Simulation summary

[MN15] trigonal Ca3Cu2Zn2P4 (P-3m1), uniaxial strain ∥ [0001]: -1.5%: calculated bandgap energy = 2.24 eV
[PET-MAD-S 1.6 (machine-learned potential)] hcp Hf, under biaxial strain of +1% in the (10-10) plane: E(ε) − E(0) = 2.547 meV per atom, mean in-plane stress σ_∥ (positive = tensile) = 1.821 GPa